Computed values

With LDA+U, we obtain for orthorhombic RbTiPO₅ (Pna2₁, orthorhombic) (at 5 GPa) a directionally averaged hole effective mass (harmonic mean) of 1.902 m_e.
With DFT-PBEsol, we obtain for rhombohedral MnH₁₂TeO₉ (R3, rhombohedral) (at 3 GPa) (remark: doubtful) a directionally averaged hole effective mass (harmonic mean) of 8.008 m_e.
Calculations on SrO2 (Pnma) (at 10 GPa) with DFT (r2SCAN) (remark: doubtful) yield a directionally averaged hole effective mass (harmonic mean) of 1.893 m_e.
Calculations on triclinic Sb₄Ta₂O₁₁ (P-1, triclinic) (+3% (001) biaxial strain) with DFT (r2SCAN) yield a directionally averaged hole effective mass (harmonic mean) of 2.177 m_e, an energy relative to the unstrained structure of 9.714 meV/atom and an average in-plane normal stress (+ tensile, − compressive) of 3.241 GPa.
With rVV10, we obtain for triclinic C₃H₅N₉ (P-1, triclinic) (at 1.5 GPa) (remark: doubtful) a directionally averaged hole effective mass (harmonic mean) of 4.873 m_e.
Calculations on cubic Ba₃TiO₅ (P-43m, cubic) with MS2 yield a directionally averaged hole effective mass (harmonic mean) of 1.095 m_e.
Measurements on unstrained Si (diamond, Fd-3m) find a hole mass of 0.52 m_e (300 K). Calculations on monoclinic elemental silicon (C2/m, monoclinic) ((010) plane strained biaxially by +3.6%, remaining dimensions unchanged) with DFT-PBEsol yield a directionally averaged hole effective mass (harmonic mean) of 0.243 m_e, an energy relative to the unstrained structure of 33.15 meV/atom and an average in-plane normal stress (+ tensile, − compressive) of 6.573 GPa.
Calculations on tetragonal CdZnGeSe₄ (I-4, tetragonal) with TPSS (remark: doubtful) yield a directionally averaged hole effective mass (harmonic mean) of 0.323 m_e.
Calculations on monoclinic C₂Sb₂O₆S₂ (C2/c, monoclinic) (at 6 GPa) with HSE06+D3(BJ) (remark: doubtful) yield a directionally averaged hole effective mass (harmonic mean) of 1.342 m_e.
Calculations on Pb2SrCaS4 (P2/m) with GLLB-SC yield a directionally averaged hole effective mass (harmonic mean) of 0.430 m_e.
Calculations on trigonal Li₂AgF₃ (P-3m1, trigonal) with TASK (remark: doubtful) yield a directionally averaged hole effective mass (harmonic mean) of 3.951 m_e.
Calculations on monoclinic PbBi₂Te₂Se₂ (P2/m, monoclinic) (under uniaxial strain of +3% in the [100] direction) with r2SCAN+rVV10 yield a directionally averaged hole effective mass (harmonic mean) of 0.263 m_e, an energy relative to the unstrained structure of 4.471 meV/atom and a stress along the uniaxial loading direction (positive for tension) of 1.537 GPa.
With r2SCAN+D3(BJ), we obtain for Ta2Se5 (Pmmn) (-3% biaxial strain in the (001) plane) a directionally averaged hole effective mass (harmonic mean) of 0.572 m_e, an energy relative to the unstrained structure of 12.48 meV/atom and an average in-plane normal stress (+ tensile, − compressive) of -2.100 GPa.
With DFT (r2SCAN), we obtain for orthorhombic ordered MgSe₀.₁₂₅Te₀.₈₇₅ (Fmm2, orthorhombic) (-0.75% (100) biaxial strain) a directionally averaged hole effective mass (harmonic mean) of 0.495 m_e, an energy relative to the unstrained structure of 0.757 meV/atom and an average in-plane normal stress (+ tensile, − compressive) of -0.489 GPa.
Calculations on trigonal CsKGe₂As₂ (P3m1, trigonal) with rSCAN yield a directionally averaged hole effective mass (harmonic mean) of 0.276 m_e.
With DFT-PBEsol, we obtain for PbZn4S2Te3 (Cm) a directionally averaged hole effective mass (harmonic mean) of 0.954 m_e.
Calculations on tetragonal SnGe₄Se₃Te₂ (I4mm, tetragonal) (+1% (110) biaxial strain) with DFT-PBEsol (remark: doubtful: the gap is so narrow that the bands may be inverted) yield a directionally averaged hole effective mass (harmonic mean) of 0.103 m_e.
With PBEsol+D3(BJ), we obtain for Cs2K4I5Br (Amm2) (+5.4% shear strain between [001] and [010]) a directionally averaged hole effective mass (harmonic mean) of 1.177 m_e.
With DFT (r2SCAN), we obtain for cubic Ti₄Co₃IrP₄ (P-43m, cubic) (remark: doubtful) a directionally averaged hole effective mass (harmonic mean) of 0.642 m_e.
Calculations on orthorhombic K₃Na₆SbAs₂O₁₂ (I222, orthorhombic) with DFT (r2SCAN) (remark: doubtful) yield a directionally averaged hole effective mass (harmonic mean) of 6.989 m_e.
With GFN1-xTB (tight binding), we obtain for trigonal W₃S₂Se₄ (P3m1, trigonal) (+1.5% [11-20] uniaxial strain, lateral dimensions fixed) (remark: doubtful: it relaxed to a cell whose proportions differ from the given one's by over 8%) a directionally averaged hole effective mass (harmonic mean) of 0.917 m_e, an energy relative to the unstrained structure of 2.375 meV/atom and a stress along the uniaxial loading direction (positive for tension) of 2.639 GPa.
Calculations on monoclinic ordered WS₁.₅Se₀.₅ (Cm, monoclinic) with rev-vdW-DF2 yield a directionally averaged hole effective mass (harmonic mean) of 0.746 m_e.
Calculations on orthorhombic Ga₂BN₃ (Imm2, orthorhombic) (at 5 GPa) with GAM yield a directionally averaged hole effective mass (harmonic mean) of 0.490 m_e.
With DFT-PBEsol, we obtain for BeMg3SeTe3 (Amm2) a directionally averaged hole effective mass (harmonic mean) of 0.388 m_e, an arithmetic mean of the Voigt and Reuss shear moduli of 15.74 GPa, a Hill Young's modulus E_H of 42.16 GPa, a Voigt-Reuss-Hill Poisson ratio ν_VRH of 0.339 and a polycrystalline longitudinal sound velocity of 4.046 km s⁻¹.